First-principles data

Crystal & Symmetry & System & Functional & Result \\
\hline
tetragonal WPt$_4$ & I4/m, no. 87 & -1.2% equibiaxial strain in (110) & DFT-PBEsol & computed electronic band gap 0.00 eV \\
AgPS & Pnma & +3% shear strain between [010] and [100] & hybrid DFT (HSE06) & average nearest-neighbor distance ⟨d$_{NN}$⟩ 2.186 Å; shortest bond length from P to its first coordination sphere 2.058 Å; maximum first-shell bond length around phosphorus 2.443 Å \\
Hf2TiS4Se2 & Cm & +0.5% biaxial strain in the (001) plane & HSE06+D3 & computed direct band gap 1.174 eV; ΔE vs. the undeformed cell 0.424 meV atom⁻¹; mean in-plane normal stress in the tension-positive convention 0.796 GPa \\
rhombohedral BaScB$_2$O$_6$ & R-3, no. 148 & +1% [1-100] uniaxial strain & DFT (r2SCAN) & lattice constant c 16.78 Å; ρ 3.786 g/cm3; average nearest-neighbor distance ⟨d$_{NN}$⟩ 1.593 Å; shortest bond length from Ba to its first coordination sphere 2.946 Å; maximum first-shell bond length around barium 3.392 Å; mean lateral strain ε$_{lat}$ -0.364 % \\